We ran ωB97M-V/C-PCM//B3LYP-D4 on the aqueous Si(OH)F2-H + HF2⁻ reaction (Si-H bond broken) (3 further explicit waters, etchant at 1 mol/L, an alternative to the lowest path found, associative path) (remark: this method missed its lab check) and found that its Gibbs free energy barrier at 25 °C (largest rise from the reactants or any preceding minimum) is 62.1 kJ mol⁻¹.

We ran ωB97M-V//ωB97X-D3(BJ) on the reaction RhOCl(g) → RhCl(g) + O(g) (remark: not checked against measurements; unsure, as CCSD(T) disagrees) and found that its bond dissociation energy (BDE) at 0 K is 3.53 eV.

When a self-supporting (100)-cut sheet of orthorhombic HfO2 (polar space group Pmn2_1, No. 31) made up of 5 layers of cations (indexed on a 3.4 × 5.1 × 3.8 Å cell, bare) is calculated with r2SCAN+rVV10 (remark: not checked against measurements), the surface energy σ (mean of both faces) is 2.27 J m-2, the energy with respect to the bulk monoclinic (P21/c) phase is 1209.9 meV per cation, the bulk energy difference ΔE, parent phase minus monoclinic (P21/c) phase is 109.9 meV per cation and the size of the vacuum-level shift from one face to the other is 0.00 eV.

When the aqueous conversion of [BiCl(OH)(H2O)4]⁺ (pentagonal pyramidal, singlet) to [BiCl(OH)(H2O)2]⁺ (seesaw, singlet) (balanced by liquid water) is calculated with LC-ωPBE-D3(BJ)/SMD//B3LYP-D4 with no outer waters (remark: not checked against measurements), the standard Gibbs energy change (ΔG°, 25 °C) is -12.0 kJ mol⁻¹.

When the appearance of F⁺ from gaseous CoFCl2 under electron impact (co-products: CoCl2 + 2 e⁻) is calculated with PBE0-D3(BJ)//ωB97X-D3(BJ) (remark: not checked against measurements), the minimum energy thermochemically required for the reaction at 0 K is 20.28 eV.

We ran LDA on polar orthorhombic (Pca2_1) Hf0.5Zr0.5O2, Sc on 6.25% of cation sites, compensating O vacancies on 1.56% of O sites, uncompensated O vacancies on 3.12% of O sites (stress-free, one quasi-random Hf15Zr15Sc2O61 cell, single domain, axis 1 the long one and 3 along the polarization as counted from fluorite) (remark: not checked against measurements) and found that its d33 piezoelectric coefficient is -4.2 pm/V, its d31 piezoelectric coefficient is -0.1 pm/V, its d32 piezoelectric coefficient is -2.2 pm/V, its d15 piezoelectric coefficient is -1.4 pm/V, its d24 piezoelectric coefficient is 8.5 pm/V and its d33,f (clamped film, along c) is -5.05 pm/V.

When an added fluorine atom in amorphous MoN (mean over cells, without zero-point energy) is calculated with RPBE on rescaled r2SCAN geometries (remark: not checked against measurements; for H in metallic glasses such barriers are mostly above the measured ones; a learned potential made the glass), the Ea,perm (per atom, vs. F2 gas) is -0.05 eV.

When an O vacancy near the interface of the (001) face of monoclinic HfO2 on amorphous SiO2 (0.5 Å into the monoclinic HfO2 from interface 2, at a site bonded to 2 Hf + 1 Si) is calculated with HISS (remark: one site in one model; the same calculation in HSE06 missed its lab check), the trap level Et(0/-1) above EV of monoclinic HfO2 is 5.88 eV and the trap level Et(-1/-2) above EV of monoclinic HfO2 is 6.49 eV.

When a Ga atom (bonded to 5 O; 2.93 Å from the defect) at interstitial H (charge -1; as a hydroxyl; nearest metals Ga at 2.5 Å, In at 2.6 Å, Ga at 2.6 Å, In at 2.8 Å and Ga at 2.9 Å) in a-InGaO (In:Ga = 1:2) is calculated with LAK on r2SCAN geometries (remark: such values missed their lab check; a learned potential made the glass; metals trap two of the electrons, and in HSE06 such forms are almost never as stable as charge +1; includes a lasting rearrangement of the glass), the ⁷¹Ga quadrupolar coupling constant C_Q is 19.8 MHz.

We ran r2SCAN on a Si dangling bond (backed by three O) near the interface of SiO2 on Si(110) (4.3 Å into the amorphous SiO2 from interface 2, total charge 0, reaction: Si• + H2 → Si-H + H) (remark: one path at one site in one model; the reactants have a lower arrangement; the products have a lower arrangement; only H's modes are counted; the same calculation in HSE06 missed its lab check) and found that its zero-point energy contribution to the forward reaction barrier for hydrogen (¹H) is -0.136 eV, its zero-point energy contribution to the forward reaction barrier for deuterium is -0.096 eV, its ZPE correction to the reverse activation energy (H) is -0.065 eV, its ZPVE correction to the reverse reaction barrier with D is -0.046 eV, its ΔZPE of reaction for H is -0.071 eV and its change in reaction energy due to zero-point energy, deuterated is -0.050 eV.

We ran scalar-relativistic PBE0 on an isolated pair of neutral Fe and I atoms (lowest electronic state found, relative to the separate atoms) (remark: not checked against measurements) and found that its interaction energy at a separation of 0.7 Å is 654.3 eV, its interaction energy at a separation of 0.8 Å is 404.7 eV, its interaction energy at a separation of 0.9 Å is 257.4 eV, its interaction energy at a separation of 1 Å is 163.0 eV, its interaction energy at a separation of 1.1 Å is 103.5 eV and its interaction energy at a separation of 1.2 Å is 67.52 eV.

We ran scalar-relativistic PBE0 on the As + W system (two neutral atoms in free space) (lowest electronic state found, relative to the separate atoms) (remark: not checked against measurements; lacks spin-orbit coupling, which matters here) and found that its interaction energy at a separation of 1 Å is 186.6 eV, its interaction energy at a separation of 1.1 Å is 118.6 eV, its interaction energy at a separation of 1.2 Å is 76.28 eV, its interaction energy at a separation of 1.3 Å is 48.79 eV, its interaction energy at a separation of 1.4 Å is 30.62 eV and its interaction energy at a separation of 1.5 Å is 18.18 eV.

We ran r2SCAN+rVV10 on Si(111):H (one H per top Si atom) after 7.8 nm⁻² of the H is displaced by Cl (1.15 nm² cell) and found that its broken back-bond count per simulation cell is 0.0.

We ran r2SCAN on a threefold-coordinated N with a dangling bond (bonded to two Ga and one Al) near Si3N4/Al0.25Ga0.75N interfaces on polar Al0.25Ga0.75N faces (0.8 Å into the Al0.25Ga0.75N from interface 2, the N face, (000-1), of Al0.25Ga0.75N against Si3N4, total charge +1, reaction: N-H + H on an anion → bare N + H2) (remark: one path at one site in one model; an end point may not be fully relaxed; more than one step, with one saddle converged; a lower spin state wasn't relaxed; not checked against measurements) and found that its saddle-point energy referenced to the lone neutral dangling bond, a free H2 molecule and a hole at the Al0.25Ga0.75N VBM is 0.00 eV.

We ran HSE06 on r2SCAN geometries on P substituting for Ga at the As core of a 90° Shockley partial in GaAs (F-43m) (Burgers vector 1/6⟨112⟩, line along ⟨110⟩, glide plane (111), core structure: glide set, with the double-period reconstruction, one defect per 16.0 Å of line) (remark: the same calculation in r2SCAN missed its lab check in Si; the core shifts or is rebuilt, so it depends on the defects' spacing) and found that its dislocation binding energy of the defect with charge 0, positive if attractive is 1.34 eV.

When H interstitial in amorphous In-Ga-O (In:Ga = 1:1) (charge +1, as a hydroxyl whose O is bonded to In at 2.07 Å, In at 2.18 Å, with the next O 1.78 Å from H) is calculated with r2SCAN (remark: a learned potential made the glass; this method's wavenumbers just missed their lab check), the harmonic vibrational frequency of the O-H stretch is 3386 cm⁻¹, the d_O-H is 0.981 Å and the Bader charge on H is 0.61 e.